Simulation summary

interstitial O near the interface of SiO2 on the polar faces of 4H-SiC (model 3), 0.7 Å into the amorphous SiO2 from interface 1, the Si face, (0001), of 4H-SiC against SiO2, bonded to 1 C + 1 Si at charge +2, bonded to 2 Si at charge -2 | DFT-r2SCAN (remark: one site in one model; a metastable level in HSE06; the same calculation in HSE06 missed its lab check) | +2/+1 trap level above the valence band edge of 4H-SiC 0.11 eV